Formula & Case & Functional & Remark & Change in vacuum level on adsorption (after minus before) [eV] \\
\hline
(101) surface of α-cristobalite SiO2 with a single-silanol density of 4.9 nm⁻² & adsorbed product of the step O-VCl3* + H2O → O-VCl2(OH)* + HCl (earlier: VCl4 binds at O-H and loses Cl as HCl), surface coverage 0.61 nm⁻² & r²SCAN on r²SCAN+rVV10 geometries & the product may have lower forms & 0.30 \\